Simulation summary

[r²SCAN] Ca2Pt3Sn [P6/mmm]: energy of formation = -0.76 eV/atom
[PBE] DyPt2AlSi [P4/nmm]: energy of formation = -1.12 eV/atom
[r2SCAN+U+rVV10] ThMnI6 [R-3, No. 148]: energy of formation = -1.13 eV/atom
[r²SCAN] LuCl2 [P42/mnm, No. 136]: energy of formation = -2.04 eV/atom
[r2SCAN+U] UMnBa2O6 [Fm-3m, No. 225]: energy of formation = -3.12 eV/atom
[r²SCAN] Co4Fe2SiAs [P4/mmm, No. 123]: energy of formation = -0.22 eV/atom
[r2SCAN+U] TlLiF4 [I41/a, No. 88]: energy of formation = -2.44 eV/atom
[r²SCAN] Ba(BF4)2 [C2/m]: energy of formation = -3.50 eV/atom
[r2SCAN+D4] WBI2Cl4 [Pmm2, No. 25]: energy of formation = -0.76 eV/atom
[PBE] CuSr2O2Br [R-3m, No. 166]: energy of formation = -2.08 eV/atom
[r²SCAN] α-CrO2H [R3m, No. 160]: energy of formation = -1.93 eV/atom; vs measured: Cr2O3(H2O) (phase not stated): formation enthalpy -358 kcal/mol (298 K)
[r2SCAN+U+rVV10] Mn2CrI6 [P21/c]: energy of formation = -0.73 eV/atom
[HSE06] matlockite-type BaIF: energy of formation = -3.08 eV/atom
[r²SCAN] Ti2S3 [R-3c, No. 167]: energy of formation = -1.58 eV/atom
[r2SCAN+U] SnMnO3 [R3c, No. 161]: energy of formation = -1.97 eV/atom
[r2SCAN+rVV10] PdCs2I2Br4 [I4/mmm, No. 139]: energy of formation = -1.11 eV/atom
[r2SCAN+rVV10] GeSbI2 [P3m1, No. 156]: energy of formation = -0.21 eV/atom
[r²SCAN] Al2NiRe2 [I4/mmm, No. 139]: energy of formation = -0.44 eV/atom
[r²SCAN] ScLuN2 [R-3m, No. 166]: energy of formation = -2.10 eV/atom
[PBE] K2PtBr4 [P4/mmm]: energy of formation = -1.15 eV/atom; vs measured: formation enthalpy -915 kJ/mol (298 K)
[r²SCAN] BaNi2P2O8 [R-3, No. 148]: energy of formation = -2.35 eV/atom
[r2SCAN+U] MoK3F6 [Fm-3m, No. 225]: energy of formation = -2.95 eV/atom
[r2SCAN+rVV10] As2Se6S6 [R32]: energy of formation = 0.06 eV/atom
[r²SCAN] AlBe3LiO5 [P63mc, No. 186]: energy of formation = -2.94 eV/atom
[r²SCAN] Mo5As4 [I4/m, No. 87]: energy of formation = -0.32 eV/atom
[r²SCAN] BaRa3Si2O4 [Pmn21, No. 31]: energy of formation = -2.30 eV/atom
[r²SCAN] HfZn2Ca2N4 [R-3m, No. 166]: energy of formation = -1.09 eV/atom
[r2SCAN+rVV10] spinel Ga2CdO4: energy of formation = -1.92 eV/atom; vs measured: formation enthalpy -324.1 kcal/mol, or -2.008 eV/atom (298 K)
[r2SCAN+rVV10] V2SI2 [I4/mmm]: energy of formation = -0.74 eV/atom
[r2SCAN+U] MgFeO2 [Cmc21]: energy of formation = -2.17 eV/atom
[r²SCAN] Ga2SiSe4 [I222, No. 23]: energy of formation = -0.50 eV/atom
[r2SCAN+rVV10] Sn2Pt3CoSe12 [C2/m, No. 12], NSP calculation: energy of formation = -0.41 eV/atom